DFT results

compound	symmetry	method	result
Ba2AgAlS4	#14	r2SCAN+rVV10	effective electron mass in the a direction 0.31 m₀; electron effective mass perpendicular to the ab plane 0.65 m₀; b-axis electron effective mass 0.88 m₀
Mg2ZnIrO6	#146	r2SCAN	calculated VBM–CBM gap 0.7 eV